Simulation summary

We ran r2SCAN+rVV10 on a freestanding ZrO2 membrane with (-111) faces and 6 cation layers, derived from the monoclinic P21/c polymorph (clean surfaces, 2 Nd substituting for Zr and 1 O vacancy per 44 Å² cell, dopants in the subsurface (second) cation layer) (remark: not checked against measurements; includes a move of the O vacancy to the surface) and found that its mean change on doping in the bond vectors of cation layer 1, counted from the face near the dopants is 0.80 Å, its mean change on doping in the bond vectors of cation layer 2, counted from the face near the dopants is 0.58 Å, its mean change on doping in the bond vectors of cation layer 3, counted from the face near the dopants is 0.22 Å, its mean change on doping in the bond vectors of cation layer 4, counted from the face near the dopants is 0.11 Å, its mean change on doping in the bond vectors of cation layer 5, counted from the face near the dopants is 0.06 Å and its mean change on doping in the bond vectors of cation layer 6, counted from the face near the dopants is 0.04 Å.